Calculated properties

compound  space group  case  method  remark  result  experiment
Co2Ge  Pnma  (100) surface  DFT-r2SCAN  -  surface energy 1.44 J/m²  -
MoO3  P2/c  -  r2SCAN+U  -  shear modulus 41 GPa; Young's modulus 89 GPa  -
V5O4  C2/m  -  DFT-r2SCAN  -  largest atomic moment 1.77 μB; magnetisation 0.00 T  -
TlSiTe2  I-42m  -  r2SCAN+rVV10  -  density 5.73 g/cm³; energy above competing phases 63 meV/atom; cohesive energy 3.20 eV/atom  -
CePmN2  Fd-3m  -  DFT-r2SCAN  -  formation energy -1.70 eV per atom  -
Ga3AlP4  I-42m  (110) face  DFT-r2SCAN  -  surface energy 0.95 J/m²  -
CrNb2O3  P4/mmm  -  DFT-r2SCAN  -  bulk modulus 241 GPa  -
Sr11Ta3O18  C2/c  -  r2SCANh  -  formation energy -3.12 eV per atom  -
MnNi3  I4/mmm  -  DFT-r2SCAN  the magnetic order is undecided  largest atomic moment 3.51 μB; magnetisation 1.46 T; size of the spin polarisation at Fermi level 65 %; lead of parallel spins over the best other order 1 meV per magnetic atom  MnNi3 (Cu3Au type, ordered, Pm-3m): saturation magnetisation = 1.11 T (annealed near 400 C, low temperature, approximate); MnNi3 (phase not stated): ordered moment = 3.2 μB (for Mn, ordered alloy, approximate, neutron diffraction and magnetization)
Cu2W4O13  Cc  -  DFT-r2SCAN  -  density 7.13 g/cm³; energy above competing phases 55 meV/atom; cohesive energy 6.00 eV/atom  -
Ti5WO13  P2/m  -  DFT-r2SCAN  -  net magnetic moment 0.00 μB per atom  -
Ir5Cd2GaB2  P4/mbm  -  DFT-r2SCAN  -  density 15.74 g/cm³; cohesive energy 5.55 eV/atom; states at Fermi level 0.243 per eV per atom  -
CaCu6HgW8O32  C2  -  r2SCAN+U  the magnetic order is undecided  net magnetic moment 0.04 μB per atom  -
Al4SiO8  C2/m  -  a fit to the RPA's screening (on r2SCAN's bands)  -  inverse range of the screening 1.47 Å⁻¹  -
russellite Bi2WO6  -  Cl interstitial  r2SCAN, against HSE06's band edges  -  defect's donor level, below the conduction-band bottom 1.88 eV; defect's acceptor level, above the valence-band top 1.47 eV; defect's deepest level, from the nearer band edge 1.47 eV  -
two-layer pseudowollastonite (CaSiO3)  -  (11-1) face  DFT-r2SCAN  -  surface energy 0.93 J/m²  -
Pt9As6Te2  Fm-3m  (211) surface  r2SCAN+rVV10  perhaps lowered by a distortion  surface energy 1.08 J/m²  -
Co3SbTe2  Cmcm  (021) face  DFT-r2SCAN  -  surface energy 0.58 J/m²  -
YMoN2  Pnma  (111) surface  DFT-r2SCAN  -  work function 3.44 eV  -
Ag7Mn6PoF42  P-1  -  r2SCAN+U  -  formation energy -2.05 eV per atom  -
Sr3TeSe2  P-3m1  -  DD-r2SCANH with spin-orbit coupling  -  excess of the least direct gap over the band gap by DD-r2SCANH 0.81 eV  -
Ta3Au2C2  P-3m1  -  r2SCAN, harmonic  -  lowest optical phonon at Γ (negative if imaginary) by r2SCAN 55 cm⁻¹; highest phonon at Γ without the LO shift by r2SCAN 623 cm⁻¹; lowest phonon among the waves that double the cell (negative if imaginary) by r2SCAN 19 cm⁻¹; most imaginary phonon (negative, or 0 if there is none) by r2SCAN 0 cm⁻¹; top of the phonon spectrum by r2SCAN 697 cm⁻¹; mean phonon frequency by r2SCAN 264 cm⁻¹  -
Mn2SnO6  P4_2/mnm  (111) face  DFT-r2SCAN  -  surface energy 1.55 J/m²  -
Sc2TaS6  C2/m  -  r2SCAN+D4  -  formation energy -1.54 eV per atom  -